Computed values

* La2IrO5 (I4/m): DFT (r2SCAN) average volume per atom 15 Å³/atom
* Ca2CdCl6 (C2/m): r²SCAN+rVV10 average volume per atom 27 Å³/atom
* C7H8MnO7 (P3221): r²SCAN+rVV10 average volume per atom 11 Å³/atom
* Sc5Mg4Zn2 (Pbam): DFT (r2SCAN) average volume per atom 22 Å³/atom
* LaIn2Al (P4/mmm): DFT (r2SCAN) average volume per atom 25 Å³/atom
* K2NaTlBr4 (P2/m): r²SCAN+rVV10 average volume per atom 33 Å³/atom
* Mg8PtCu2 (C2/m): DFT (r2SCAN) average volume per atom 18 Å³/atom
* MnPd8In2 (C2/m): DFT (r2SCAN) average volume per atom 16 Å³/atom
* Sr2PdAu3Zn4 (P-4m2): DFT (r2SCAN) average volume per atom 21 Å³/atom
* Ba2VCl6 (P21/c): r²SCAN+U+rVV10 average volume per atom 27 Å³/atom
* LaMg2Zn (Cmcm): DFT (r2SCAN) average volume per atom 25 Å³/atom
* Ra2CuWO6 (I4/mmm): r²SCAN+U average volume per atom 14 Å³/atom